DFT results

SiO2 (silica) in P212121, #19, Sn atom occupying a Si lattice site (Sn_Si) (site 1 of 2), doped with 12.5% tin | HSEsol | theoretical largest energy gap near the Fermi level 6.176 eV | theoretical occupied-unoccupied gap 6.176 eV [lab value: undoped SiO2 (phase not stated): band gap 9.0 eV (300 K)]
Fr3TeSe in P-6, #174, neutral Te-on-Se antisite (Te_Se), 30-site supercell | hybrid DFT (HSE06) | theoretical largest energy gap near the Fermi level 1.765 eV | theoretical occupied-unoccupied gap 1.765 eV